First-principles data

Crystal & Case & Method & Remark & In 1s XPS binding energy shift (initial-state approximation) referenced to the mean of all In sites in the defect-free film [eV] & Initial-state In 1s core-level binding energy shift relative to the same atom in the defect-free structure [eV] \\
\hline
amorphous oxide of In and Ga in the atomic ratio 2:1 & In atom (bonded to 6 O; 3.15 Å from the defect) at interstitial H (charge +1; as a hydroxyl; nearest metals Ga at 2.6 Å, In at 2.7 Å, In at 2.8 Å, In at 2.8 Å and Ga at 3.1 Å) & DFT-r2SCAN & not checked against measurements; a learned potential made the glass; without the cell's charged background, about 0.2 eV higher per unit of positive charge; with the core hole its sign may differ & 0.31 & 0.11 \\